First-principles data

rutile NbO2 (#136)
functional: GGA-PBE
density: 5.770 g/cm³
mean distance to the nearest neighbour: 2.031 Å
lattice constant a: 4.964 Å
lattice constant c: 2.917 Å
mean distance from the Nb site to its 6 nearest neighbours: 2.062 Å
observed: density 5.9 g/cm³ (rutile type), a = 4.82, c = 2.98 Å (C4 (rutile type))

hcp Al (P63/mmc)
functional: GGA-PBE
remark: without LO-TO splitting
top optical phonon: 297 cm⁻¹

MoRu (#187), at 7.5 GPa
functional: GGA-PBEsol
remark: without LO-TO splitting
top optical phonon: 184 cm⁻¹

TiTaIr4 (#216)
functional: MACE-MPA-0 (machine-learned potential)
bulk modulus: 272 GPa

InBSb2 (#115), biaxially strained by +1% in the (100) plane
functional: GGA-PBEsol
lattice constant c: 6.235 Å
density: 5.975 g/cm³
mean distance to the nearest neighbour: 2.470 Å
shortest distance from In to its first shell of neighbours: 2.768 Å
longest distance from In to its first shell of neighbours: 2.770 Å
strain normal to the (100) plane: -1.038 %

GeSn5N8 (Pm)
functional: GLLB-SC
remark: doubtful
hole mass (harmonic mean over directions): 3.066 m_e

IrCo2PtSi4 (#6)
functional: DFT-LDA
remark: doubtful: it includes the strain energy of another functional's geometry
energy of formation: -0.7 eV per atom

TiSn3Se8 (#65), at 1 GPa
functional: GGA-PBE
remark: doubtful: the cells may differ in a second way, such as a distortion that only some of them made, so their differences needn't come from the stated change
volume: 26 Å³ per atom

YNbO4 (P2/c), +0.75% biaxial strain in the (010) plane
functional: GGA-PBE
longest distance from O to its first shell of neighbours: 1.982 Å
strain normal to the (010) plane: -0.756 %

Fe2CoNi (I4/mmm)
functional: EAM (force field)
shear modulus (Hill average): 45.35 GPa
Young's modulus (Hill average): 122.8 GPa
elastic constant C11: 153.6 GPa
elastic constant C12: 136.2 GPa
elastic constant C13: 128.2 GPa
elastic constant C33: 167.9 GPa

CuInSn2 (#164), using the AuInSn2 cell parameters
functional: rev-vdW-DF2
calculated band gap: 0.0 eV

Ti3MoSi3Ge (#25)
functional: GGA-PBEsol
energy of formation: -0.5 eV per atom

MgCdZnS3 (P3m1), +2.4% biaxial strain in the (0001) plane
functional: HSE06@PBE
calculated band gap: 2.5 eV

InGaAlN3 (#8), biaxially strained by -2.4% in the (010) plane
functional: PET-OMat-S (machine-learned potential)
volume: 12 Å³ per atom

Hf2SSe3 (P3m1)
functional: r2SCAN+D3(BJ)+SOC
volume: 24 Å³ per atom

zincblende GaP (#216)
functional: GGA-PBE
calculated band gap: 1.6 eV
observed: band gap 2.35 eV

PdSb (#194), starting from the wurtzite structure
functional: WC
remark: doubtful: it includes the strain energy of another functional's geometry
energy relative to the P63/mmc structure: 317.2 meV/atom

ordered Hg0.5Zn0.5S (#186), at 4.5 GPa
functional: r2SCAN meta-GGA
hole mass (harmonic mean over directions): 0.313 m_e

BaTaO3 (#221), biaxially strained by -3% in the (001) plane, cell otherwise fixed
functional: PET-OMat-S (machine-learned potential)
energy relative to the unstrained cell: 37.64 meV/atom
mean in-plane stress, positive in tension: -15.66 GPa

SiO2 (#33)
functional: PW91
remark: doubtful
hole mass (harmonic mean over directions): 2.232 m_e

CdHgZn2S4 (Cm)
functional: Stillinger-Weber (force field)
lowest optical phonon at the zone centre (negative if imaginary): 74.59 cm⁻¹

As2FeAlO6 (#25)
functional: vdW-DF-C09
largest spin moment on one atom: 3.833 μB

Eu2Sc2CAs2 (#187)
functional: SevenNet-l3i5 (machine-learned potential)
elastic constant C44: 27.84 GPa
Poisson's ratio (Hill average): 0.356
longitudinal speed of sound in a polycrystal: 4.130 km/s
transverse speed of sound in a polycrystal: 1.951 km/s
elastic Debye temperature: 227.1 K

AuCu3-type LuGa3
functional: r2SCAN meta-GGA
bulk modulus: 82 GPa